Computed values

Calculations on the reaction Hf(OtBu)4 → Hf(OtBu)3* + OtBu* (Hf(OtBu)4 = tetrakis(tert-butoxo)hafnium) at a full inhibitor layer of butylphosphonic acid (bound by BuPO3H2 → PC4H10O3* + ½ H2; 5.7 per nm²) on clean (0001) surface of ruthenium (1.57 nm² cell) with optB88-vdW//r²SCAN+rVV10 (remark: not checked against measurements; a surface atom is drawn up, over an unknown barrier; from a constrained structure, not a true saddle; the reference layer relaxed to a lower form) yield a saddle-point energy relative to the isolated reactants of 5.83 eV, an activation barrier from the adsorbed state of 6.93 eV and a shift of the transition-state energy by the inhibitor, inhibited less uninhibited surface, each at its best site of 7.76 eV.

With r²SCAN+rVV10, we obtain for the reaction O-H* + MoO2Br2 → O-MoOBr2(OH)* on amorphous Al2O3 surface with an OH density of 7.2 nm⁻² (1.11 nm² cell) (remark: this method missed its lab check on barriers; one patch of a glass that a learned potential made; the slab has a lower form) a saddle-point energy relative to the isolated reactants of -0.71 eV.

Calculations on the reaction acetone → C3H5O* + H* (by C-H scission) on bare W(110) (1.13 nm² cell) with rev-vdW-DF2//r²SCAN+rVV10 (remark: r2SCAN+rVV10 missed its lab check on barriers) yield a saddle-point energy relative to the isolated reactants of -1.47 eV.

Calculations on the reaction Si-O + HF → Si-F + H-O of one molecule with one Si-O bond in amorphous SiO2 of low density (at one 1.61 Å bond picked as typical, with the attacked Si bonded to 4 O, and the leaving O to 2 Si at an angle of 146° to the bond) with rev-vdW-DF2 on r²SCAN+rVV10 geometries (remark: barely checked against measurements; the glass is a bond-switching model; probably about 0.2 eV too low, to judge by coupled cluster on molecules; the attacked bond doesn't fully break) yield an ETS (vs. free gas + empty glass) of 1.00 eV and an activation energy relative to the molecule's lowest-energy state next to the bond of 1.33 eV.

With PBE0-D3(BJ) on r²SCAN+rVV10 geometries, we obtain for the reaction Hf-O + NH3 → Hf-NH2 + H-O of one molecule with one Hf-O bond in amorphous HfO2 (at one 2.25 Å bond picked as typical, with the attacked Hf bonded to 6 O, and the leaving O to 3 Hf at angles of 106° and 140° to the bond) (remark: barely checked against measurements; a learned potential made the glass; other bonds change too; probably about 0.2 eV too low, to judge by coupled cluster on molecules; the search is unsure in glasses with a metal; the attacked bond doesn't fully break) an ETS (vs. free gas + empty glass) of 2.38 eV.

With optB88-vdW//r²SCAN+rVV10, we obtain for the reaction [C2H3O2]* + MoOF4 → F* + [C2H3O2]MoOF3 at a full inhibitor layer of acetic acid (bound by AcOH + NH2* → C2H3O2* + NH3; 4.3 per nm²), less one molecule per cell, on amorphous Si3N4 with 4.3×10¹⁴ cm⁻² NH2 and 4.3×10¹⁴ cm⁻² NH (1.16 nm² cell) (remark: not checked against measurements; from a constrained structure, not a true saddle; its edge-sharing tetrahedra may be unusually reactive; one patch of a glass that a learned potential made; the slab has a lower form) a saddle-point energy relative to the isolated reactants of 0.50 eV and an activation barrier from the adsorbed state of 1.75 eV.